{"compound": "orthorhombic SnHgCu2S4", "space_group": "#31", "system": "(110) surface, t_film = 10.1 Å", "method": "sX-LDA", "EA [eV]": 4.54}
{"compound": "tetragonal SnCdK2S4", "space_group": "#121", "system": "(001) surface, t_film = 13.4 Å", "method": "r²SCAN", "EA [eV]": 5.51}